DFT results

formula	symmetry	case	method	remark	result
lanthanum niobium nitride La₃Nb₂N₆	I4/mmm	r2SCAN-optimized geometry	r²SCAN+SOC + Boltzmann transport with a constant mean free path	the same calculation in r2SCAN missed its lab check; so anisotropic that a polycrystal's value can lie far from the mean; numerically unsure, as it hardly conducts in one direction	Hall carrier concentration nH at 295 K (from the magnitude of the mean RH) 0.360 ×10²² cm⁻³
amorphous SiOₓ with x = 1.5 (modelled as Si44O66)	-	reaction Si-Si + NH3 → Si-NH2 + H-Si of one molecule with one Si-Si bond, at one 2.33 Å bond picked as typical, with the attacked Si bonded to 3 O and 1 Si, and the leaving Si to 1 O and 3 Si at angles of 104°, 108° and 114° to the bond	r²SCAN+rVV10	the glass is a bond-switching model	ZPE correction to ΔE_rxn (relative to the separated gas molecule and glass) 0.03 eV
gaseous Ru(OMe)	-	name: methoxoruthenium	B2GP-PLYP-D3(BJ)//ωB97X-D3(BJ)	not checked against measurements; not a one-electron transition, so may not be a spectrum's first strong band	EA (vertical) 0.78 eV
Si(100)-(2×1), with one H on each dimer atom	-	etch step F2(g) → F (on a further Si and a further Si) + F (on its neighbour Si), with the surface's Si-Si parted (the first reaction of F2 near the Ge-Si back bond of (*Si)2(*SiH)GeH; Ge in place of the reacting Si atom), 1.18 nm² cell	r²SCAN+rVV10	-	ZPVE correction to ΔE_rxn (product relative to separated reactants) 0.04 eV
oxygen vacancy in amorphous indium–gallium–zinc oxide (In:Ga:Zn atomic ratio 3:1:1)	-	-	r²SCAN + transition-state theory	a learned potential made the glass; not checked against measurements	standard deviation over samples of the activation energy of the defect's diffusivity at charge +2, 100 to 400 °C 0.26 eV
clean Ru(0001)	-	ordered monolayer of the phosphonic acid C2H7O3P (R-PO(OH)2 → RPO3H* + ½ H2, R = ethyl), packing density 3.97 molecules/nm², 1 per supercell	r²SCAN+rVV10 on rev-vdW-DF2 geometries	not checked against measurements	ΔE_rxn per molecule (vs uncoated surface + gas, negative if favourable) -2.46 eV; work function of the bare surface 5.17 eV
reaction cyclo[CH(Si)CHCHCHCH]* → (Cp)* + Si* on Si-terminated IrSi(011) (axes b < a < c)	-	-	harmonic transition-state theory on r²SCAN+rVV10//rev-vdW-DF2	the same calculation in rev-vdW-DF2 missed its lab check on barriers	log10 of the rate constant of the forward reaction in s⁻¹ at 200 °C 8.6; log10 of the rate constant of the forward reaction in s⁻¹ at 300 °C 9.5; log10 of the rate constant of the forward reaction in s⁻¹ at 400 °C 10.1; lg(k_rev/s⁻¹) at 300 °C, site-normalised, unit coverages 8.6
pseudomorphic Zn monolayer on Cu(100)	-	-	r²SCAN+rVV10	the added element's arrangement is assumed	d-band center of surface-layer Zn relative to the Fermi level -7.67 eV
T-phase (P42/nmc) ZrO₂ (110) film with 6 layers of metal ions and vacuum on both sides	-	Miller indices referred to a 3.6 × 3.6 × 5.2 Å cell, NH substituted for O, 2 per 26 Å² surface cell on each side	r²SCAN+rVV10	not checked against measurements; it may have no barrier to the lower form; only metastable	average bond length of 4-fold coordinated surface O 2.25 Å; mean Bader charge of 4-coordinate oxygen at the surface -1.35 e
•C≡Si3 center with H added close to the SiO₂/4H-SiC{0001} interface of model 3	-	4H-SiC(000-1) C-face/SiO₂, interface no. 2, 0.9 Å on the semiconductor side	DFT (r2SCAN)	one site in one model; a lower structure may be missing; the same calculation in HSE06 missed its lab check	binding energy (positive if bound) relative to interstitial H 5.0 Å into the 4H-SiC (Fermi level at the VBM of 4H-SiC) 2.96 eV; binding energy (positive if bound) relative to interstitial H 5.0 Å into the 4H-SiC (Fermi level at mid-gap of 4H-SiC) 4.26 eV; binding energy (positive if bound) relative to interstitial H 5.0 Å into the 4H-SiC (Fermi level at the CBM of 4H-SiC) 1.96 eV
amorphous InGaZnO₄ generated with a cooling rate of 3 K/ps	-	O atom (bonded to 2 Ga and 2 Zn at 1.89 to 2.13 Å), quenched sample no. 3, free of defects	DFT (r2SCAN)	such values missed their lab check; a learned potential made the glass	oxygen-17 quadrupolar coupling C_Q 2.46 MHz; ηQ 0.71
one cesium atom on an unsupported 1H-phase MoS₂ monolayer with one sulfur vacancy on the upper side	-	as adsorbed, incident from above, supercell with 80 atoms in the sheet	HSE06+rVV10 on r²SCAN+rVV10 geometries	-	HOMO level, with the atom-side vacuum level as zero -4.87 eV; lowest unoccupied molecular orbital (LUMO) energy with respect to the vacuum on the atom's side of the sheet -3.65 eV